outward diffusion of H at the ferromagnetic Co(0001) surface, 2.1 H atoms/nm², from its most stable site 2.15 to 4.3 Å deep to that up to 2.15 Å deep; r2SCAN+rVV10 on rescaled rev-vdW-DF2 geometries; effective barrier for the overall process, ZPE not included: 0.74 eV
the reaction IrH(PF3)3* → IrH(PF3)2* + PF3* on Ir(111); r2SCAN+rVV10//rev-vdW-DF2 (remark: the same calculation in rev-vdW-DF2 missed its lab check; the saddle is mainly another motion than the bond's breaking); activation barrier relative to the adsorbed reactant: 0.03 eV
silicon carbide [P63mc], 4H polytype, in tension along [10-11], other stresses relaxed; r2SCAN meta-GGA (remark: not checked against measurements); engineering strain at the peak of the tensile stress–strain curve: 19.1 %
N2H4* on Mo(321); r2SCAN+rVV10//rev-vdW-DF2 (remark: the same calculation in rev-vdW-DF2 missed its lab check on binding energies); Gibbs adsorption energy within the harmonic approximation at 200 °C and 10 Pa: -0.79 eV; Gibbs adsorption energy within the harmonic approximation at 300 °C and 10 Pa: -0.54 eV; Gibbs adsorption energy within the harmonic approximation at 400 °C and 10 Pa: -0.29 eV
[Co(C2H3O3)(H2O)4]+ in water, octahedral, quartet, ligand bound by 1 alcohol OH and 1 carboxyl O, protonated at coordinated alcohol O; ligand, in any protonation state: glycolate; ωB97M-V/SMD//B3LYP-D4 with no outer waters; intrinsic atomic orbital (IAO) charge of the Co atom: 1.43 e; intrinsic atomic orbital charge on the glycolate ligand: -0.78 e; average H2O ligand charge (IAO): 0.09 e; most positive H atomic charge (IAO): 0.435 e; Co atomic spin density: 2.79
am-SiO2 with a surface OH concentration of 4.1 per nm², C atom (in a molecule with no bond to the surface; bonded to H, O and C) of intact adsorbed MeCHO, coverage 0.69 per nm²; PBEsol ΔSCF on r2SCAN+rVV10 geometries (remark: not checked against measurements; one small patch, and a learned potential made the glass; the surface is metastable, as it has a lower form; at best metastable, as a reacted form is lower; less sure, as electrons probably drifted into a level that the hole pulls down); core-level C 1s binding-energy shift (relative to C bonded to H, O and C in gaseous MeCHO): 0.26 eV
O–Si bond scission of SiO* to O* + Si* over the Al termination of Al3Ti(110); harmonic transition-state theory on r2SCAN+rVV10//rev-vdW-DF2 (remark: the same calculation in rev-vdW-DF2 missed its lab check on barriers; no saddle, as the path falls straight to the products); log₁₀(k_−1/s⁻¹), reverse step, per site with θ = 1 for each reacting adsorbate, T = 300 °C: 4.2; log10 of the reactive sticking probability at 300 °C: 0.0
substitutional Mn on the S site in freestanding 2H-WS2 monolayer; r2SCAN+rVV10 (remark: not checked against measurements); formation energy when neutral (from α-Mn and α-S): 3.22 eV
an adlayer of NH on Si-terminated NiSi2(111), 1.15 nm² cell; r2SCAN+rVV10//rev-vdW-DF2 (remark: not checked against measurements; the surface itself rearranges); average formation energy per adsorbate at a coverage of 12.2 nm⁻², relative to gas-phase NH3 and H2: 0.15 eV
Si(111) with one Cl on each top Si atom, removal of one surface atom as SiCl(g), 1.15 nm² cell; RPBE//r2SCAN+rVV10 (remark: not checked against measurements; an upper bound); minimum removal energy over the sites sampled, any ligands coming from the surface: 4.87 eV
Al3Sc [Pm-3m], F trapped at a vacancy of Al, F next to 1 Al and 2 Sc, including the vacancy's formation, F taken from F2 gas, removed Al referred to the pure element; r2SCAN meta-GGA (remark: not checked against measurements); solution energy without ZPE correction: -1.77 eV; ZPE-corrected solution energy: -1.76 eV
quartz-type germania, Fe_Ge; r2SCAN meta-GGA; no. of unpaired e⁻ (charge +2): 2; no. of unpaired e⁻ (charge +1): 3; no. of unpaired e⁻ (charge 0): 4; no. of unpaired e⁻ (charge -1): 5; μ_Fe in the PAW sphere at defect charge state q = +2: 1.41 μB; μ_Fe in the PAW sphere at defect charge state q = +1: 2.37 μB